wurtzite aluminum nitride, Be substituting for Al next to Be substituting for Al (BeAl–BeAl), energetically preferred configuration in each charge state / hybrid DFT (HSE06) (remark: not checked against measurements) / lowest principal value of the elastic dipole (positive if it expands the crystal) (charge -1, Fermi level at the valence band top): -10.7 eV / middle principal value of the elastic dipole (positive if it expands the crystal) (charge -1, Fermi level at the valence band top): -6.2 eV / highest principal value of the elastic dipole (positive if it expands the crystal) (charge -1, Fermi level at the valence band top): -6.1 eV
argutite (germanium dioxide), Si substituting for Ge next to Ga substituting for Ge (SiGe–GaGe), charge +1, spin 1, about Cs symmetry, nucleus: Ga with 6 O at 1.87 to 2.10 Å, part of the defect, 2.1 Å from the atom with the most spin / r²SCAN on HSE06 geometries (remark: the isotropic part lacks core polarization; in a test radical the isotropic part was over 25% off the all-electron value) / isotropic ⁶⁹Ga hyperfine coupling a: -29.8 MHz / axial ⁶⁹Ga hyperfine coupling b (A∥ = a + 2b): -0.69 MHz